Simulation summary

Q: What does GGA-PBEsol give for the band of the symmetric N-H stretch of NH2 bonded to Si (one mode per cell) at the reacting site before the step N-MoF5* + N2H4 → N-MoF4(NHNH2)* + HF (earlier: MoF6 binds at N-H and loses F as HF; one surface proton had also moved) on β-Si3N4(0001) functionalized with NH2 at 6.0/nm² and NH at 6.0/nm² (1.5 nm² cell) (remark: such values missed their lab check in r2SCAN+rVV10)?
A: The band position (harmonic approximation) is 3407 cm^-1.

Q: What does r2SCAN+rVV10 give for the band of the bend of OH bonded to Si (mixed with the Si-O stretch of OH bonded to Si; motion of the slab's own bonds; the higher in wavenumber of 2 such; one mode per cell) at the reacting site before the step O-H* + Si(nPr)Cl3 → O-Si(nPr)Cl2* + HCl on amorphous SiO2 with 4.1 OH per nm² (1.5 nm² cell) (remark: such values missed their lab check in r2SCAN+rVV10; one small patch, and a learned potential made the glass; less sure, as it couples to atoms that were held)?
A: The band position (harmonic approximation) is 868 cm^-1.

Q: What does ωB97X-D3(BJ) give for gaseous PF2⁻ (singlet, anion of: phosphorus difluoride)?
A: The harmonic vibrational frequency of mode 1 of 3 (ascending order) is 312 cm^-1, the harmonic vibrational frequency of mode 2 of 3 (ascending order) is 654 cm^-1 and the harmonic vibrational frequency of mode 3 of 3 (ascending order) is 696 cm^-1.

Task: estimate the GGA-PBEsol result for the band of the skeletal bend at N bonded to two C, Hf and Ru (mixed with the rock of CH3 bonded to N; the higher in wavenumber of 2 such; 2 modes per cell) at the reacting site after the step Hf(NMe2)4 → Hf(NMe2)3* + NMe2* on Ru(0001) with no preadsorbed species (1.0 nm² cell) (remark: such values missed their lab check in r2SCAN+rVV10; the product may have lower forms).
Answer: mean harmonic wavenumber weighted by IR intensity 502 cm^-1

Task: estimate the GGA-PBEsol result for the band of the Si-N stretch of NH2 bonded to Si (mixed with the motion of the slab's own bonds; one mode per cell) at the reacting site after the step N-H* + MoO2Cl2 → N-MoO2Cl* + HCl on dimerized Si(100)-(2×1) slab with one Si–NH2 and one Si–H bond per dimer (all Si–NH2 on the same side of the row) (1.2 nm² cell) (remark: the product may have lower forms).
Answer: band position (harmonic approximation) 755 cm^-1

Task: estimate the r²SCAN result for the (Ca(Ga) + Li(Ga)) complex in wurtzite GaN in #186 (charge -2, Cs symmetry, local vibrational mode: the highest of 5 found about its light atoms, mainly a stretch of N-Li, in a phonon gap) (remark: its lab check passed, but had no case like this; the defect has a further local mode, which wasn't calculated; further local modes may be missing).
Answer: harmonic wavenumber ν̃ 495 cm^-1, harmonic frequency with ⁶Li replacing ⁷Li at the defect's Li site 501 cm^-1 and harmonic vibrational frequency with one ¹⁴N atom 2.02 Å from the defect's Li replaced by ¹⁵N 488 cm^-1

Q: What does HSE06 at r2SCAN's lattice give for Cl on C's site next to interstitial H in 4H-SiC in P63mc (4H polytype, charge 0, Cs symmetry, local vibrational mode: the highest of 3, mainly a stretch of Si-H)?
A: The harmonic wavenumber ν̃ is 2254 cm^-1.

Task: estimate the RPBE at r2SCAN's lattice result for the (C(Al) + O(i)) complex in alpha-Al2O3 in #167 (charge +2, C1 symmetry, local vibrational mode: the 2nd highest of 5) (remark: its lab check passed, but had no case like this).
Answer: harmonic wavenumber ν̃ 1074 cm^-1

Q: What does ωB97X-D3(BJ) give for gaseous BF3 (name: boron trifluoride)?
A: The harmonic vibrational frequency of mode 1 of 6 (ascending order) is 470 cm^-1, the harmonic vibrational frequency of mode 2 of 6 (ascending order) is 473 cm^-1, the harmonic vibrational frequency of mode 3 of 6 (ascending order) is 689 cm^-1, the harmonic vibrational frequency of mode 4 of 6 (ascending order) is 888 cm^-1, the harmonic vibrational frequency of mode 5 of 6 (ascending order) is 1470 cm^-1 and the harmonic vibrational frequency of mode 6 of 6 (ascending order) is 1472 cm^-1.

Task: estimate the rev-vdW-DF2 result for the band of the Ge-H stretch of GeH bonded to three Ge (2 modes per cell) at the reacting site after the step Ge-H* + MoO2Cl2 → Ge-MoO2Cl* + HCl on H/Ge(100)-(2×1) at 1 ML coverage (one H on each dimerized Ge) (1.3 nm² cell) (remark: the product may have lower forms).
Answer: mean harmonic wavenumber weighted by IR intensity 1997 cm^-1

Task: estimate the r2SCAN+rVV10 result for the band of the rock of CH3 bonded to N (the 3rd highest in wavenumber of 3 such; 2 modes per cell) at the reacting site after the step O-H* + SiMe2(NMe2)2 → O-SiMe2(NMe2)* + HNMe2 on hydroxylated m-HfO2(-111) surface (OH coverage: 2.3 nm⁻² terminal, 2.3 nm⁻² bridging) (1.3 nm² cell) (remark: such values missed their lab check in r2SCAN+rVV10; the product may have lower forms).
Answer: mean harmonic wavenumber weighted by IR intensity 1116 cm^-1 and harmonic frequency with H replaced by D 942 cm^-1

Task: estimate the PBEsol at r2SCAN's lattice result for the point defect H(i) in cubic Sc2O3 (charge +1, C1 symmetry, local vibrational mode: the highest of 3, mainly a stretch of O-H) (remark: rough, as the stretch pulls hard on its neighbours).
Answer: harmonic wavenumber ν̃ 2767 cm^-1

Q: What does PBEsol at r2SCAN's lattice give for the (Be(Ga) + S(O)) complex in β-Ga2O3 in #12 (charge +3, at a 6-fold site of Ga and a 4-fold site of O, C1 but nearly Cs symmetry, local vibrational mode: the 3rd highest of 3) (remark: its lab check passed, but had no case like this; the structure may be metastable in r2SCAN; may lie within the host's longitudinal optical band)?
A: The harmonic wavenumber ν̃ is 847 cm^-1.

Q: What does ωB97X-D3(BJ) give for gaseous SbOBr⁺ (doublet, cation of: bromooxoantimony)?
A: The harmonic vibrational frequency of mode 1 of 3 (ascending order) is 134 cm^-1, the harmonic vibrational frequency of mode 2 of 3 (ascending order) is 318 cm^-1 and the harmonic vibrational frequency of mode 3 of 3 (ascending order) is 684 cm^-1.

Task: estimate the GGA-PBEsol result for the band of the symmetric C-H stretch of CH3 bonded to Si (3 modes per cell) at the reacting site after the step N-H* + SiMe3(NMe2) → N-SiMe3* + HNMe2 on AlN(10-10) passivated with one NH2 group on every outermost Al and one H atom on every outermost N (0.9 nm² cell) (remark: the product may have lower forms).
Answer: mean harmonic wavenumber weighted by IR intensity 2940 cm^-1

Task: estimate the ωB97X-D3(BJ) result for gaseous IrCl2 (name: iridium dichloride).
Answer: harmonic vibrational frequency of mode 1 of 4 (ascending order) 73 cm^-1, harmonic vibrational frequency of mode 2 of 4 (ascending order) 74 cm^-1, harmonic vibrational frequency of mode 3 of 4 (ascending order) 407 cm^-1 and harmonic vibrational frequency of mode 4 of 4 (ascending order) 429 cm^-1

Q: What does r²SCAN give for the (C(O) + H(i)) complex in monoclinic ZrO2 in #14 (charge +1, at a 3-fold site of O, C1 symmetry, local vibrational mode: the highest of 3, mainly a stretch of C-H)?
A: The harmonic wavenumber ν̃ is 3101 cm^-1, the harmonic vibrational frequency of the deuterated defect (H → D) is 2271 cm^-1 and the harmonic wavenumber ν̃ with the defect's carbon-12 atom replaced by carbon-13 is 3093 cm^-1.

Q: What does RPBE at r2SCAN's lattice give for the point defect H(i) in HfSiO4 in #141 (charge -1, C2h symmetry, local vibrational mode: the 2nd highest of 2, a bend or wag of H across its bonds to Si and Si)?
A: The harmonic wavenumber ν̃ is 1411 cm^-1.

Task: estimate the r²SCAN result for the (F(i) + O(i)) complex in zinc-blende SiGe (an ordered alloy, charge -1, Cs symmetry, local vibrational mode: the 7th highest of 7 found about its light atoms, in a phonon gap) (remark: its lab check passed, but had no case like this; the defect has a further local mode, which wasn't calculated).
Answer: harmonic wavenumber ν̃ 252 cm^-1 and harmonic vibrational frequency with ¹⁸O substituted for ¹⁶O at the defect O atom 252 cm^-1

Q: What does RPBE at r2SCAN's lattice give for the (Li(Zn) + N(O)) complex in ZnGaInO4 in #10 (Ga and Zn ordered in rows, charge +3, C1 symmetry, local vibrational mode: the highest of 3 found about its light atoms) (remark: its lab check passed, but had no case like this; further local modes may be missing)?
A: The harmonic wavenumber ν̃ is 1099 cm^-1.